With r2SCAN + SOC, we obtain for Hg5At2 (C2/m, no. 12) a spin-orbit-induced spin splitting in the valence band of 0.00 meV, a VB spin-splitting coefficient α of 0.00 eV Å, a CB spin splitting of 0.00 meV and a spin-splitting strength α in the conduction band of 0.00 eV Å.
Calculations on Zr2CoRu (P4/mmm, no. 123) with r2SCAN yield a mean Bader effective charge Q_B of Zr of 1.45 e, a mean Bader effective charge Q_B of Co of -1.27 e and a mean Bader effective charge Q_B of Ru of -1.63 e.
Calculations on VCrPd14 (P4/mmm) with r2SCAN yield a vanadium 3d density of states at the Fermi energy per eV per vanadium atom of 1.88, a chromium 3d density of states at the Fermi energy per eV per chromium atom of 1.48 and a palladium 4d density of states at the Fermi energy per eV per palladium atom of 1.07.
Calculations on CaPdSi (P213, no. 198) with r2SCAN yield a calcium 3d density of states at the Fermi energy per eV per calcium atom of 0.18, a palladium 4d density of states at the Fermi energy per eV per palladium atom of 0.092 and a silicon 3p density of states at the Fermi energy per eV per silicon atom of 0.30.
With r2SCAN+rVV10, we obtain for C9H13Cl2CuN3 (P-1, no. 2) a net spin moment of 0.00 μ_B/atom.
With HSE06, we obtain for Bi2OSe2 (Cmc21, no. 36) a calculated min. direct gap of 1.69 eV, a calculated E_g (with SOC) of 0.79 eV and a calculated direct band gap with SOC of 1.09 eV.
With r2SCAN, we obtain for Ba2Pd3Ge5 (Ibam, no. 72) an avg. Bader vol. (Ba) of 24.5 Å^3, an avg. Bader vol. (Pd) of 21.3 Å^3 and an avg. Bader vol. (Ge) of 19.9 Å^3.
Calculations on AgAlBr4 (P-42c, no. 112) with r2SCAN+rVV10 shifted to the HSE06 gap yield a long-wavelength index of refraction of 1.81, an optical dielectric constant of 3.26, a real part of the complex refractive index at 589 nm of 1.84, a static electronic birefringence of 0.000, a birefringence at 589 nm of 0.001 and a reciprocal dispersive power of 32.
With r2SCAN, we obtain for La2AcGaN4 (Cmcm, no. 63) a Ga–N nearest-neighbor distance of 1.92 Å, a La–N nearest-neighbor distance of 2.48 Å and an Ac–N nearest-neighbor distance of 2.80 Å.
Calculations on CaP3 (P-1) with r2SCAN (remark: metallic, and in good metals electrons carry most of the heat) yield a bulk-to-shear modulus ratio of 1.69, a longitudinal elastic wave velocity (v_l) of 6.01 km s⁻¹, a transverse speed of sound of 3.45 km s⁻¹, a v_m of 3.84 km s⁻¹, a characteristic Debye temperature Θ of 419 K and a minimum lattice contribution to the thermal conductivity of 0.97 W/(m·K).
Calculations on Li3AlMo2O6(AsO4)2 (P-1, no. 2) with r2SCAN yield an avg. Bader vol. (Li) of 3.4 Å^3, an avg. Bader vol. (Al) of 3.2 Å^3, an avg. Bader vol. (Mo) of 8.9 Å^3, an avg. Bader vol. (As) of 7.4 Å^3 and an avg. Bader vol. (O) of 14.2 Å^3.
Calculations on Cs3(BH4)(B12H12) (P23, no. 195) with r2SCAN + SOC yield a spin-orbit-induced spin splitting in the valence band of 0.00 meV and a CB spin splitting of 0.00 meV.
With r2SCAN, we obtain for HfNbZn2 (P4/mmm, no. 123) a reflectance trough wavelength of 590 nm and a reflectivity at the dip wavelength of 44 %.
With r2SCAN+rVV10, we obtain for K8AuI4Br3 (R-3m, no. 166) an energy above the convex hull of 24 meV atom⁻¹, an E_coh of 2.94 eV/atom, a calculated density of 3.35 g/cc and a spin-orbit-corrected formation energy per atom of -1.582 eV/atom.
Calculations on SrMnF4 (I41/a) with r2SCAN+U shifted to the HSE06 gap yield a long-wavelength index of refraction of 1.48, an optical dielectric constant of 2.19, a real part of the complex refractive index at 589 nm of 1.49, a static electronic birefringence of 0.003, a birefringence at 589 nm of 0.003 and a reciprocal dispersive power of 86.
Calculations on Ti3Ru4Ga (Pmmm, no. 47) with r2SCAN (remark: metallic, and in good metals electrons carry most of the heat) yield a bulk-to-shear modulus ratio of 2.12, a longitudinal elastic wave velocity (v_l) of 6.44 km s⁻¹, a transverse speed of sound of 3.47 km s⁻¹, a v_m of 3.87 km s⁻¹, a characteristic Debye temperature Θ of 476 K and a minimum lattice contribution to the thermal conductivity of 1.3 W/(m·K).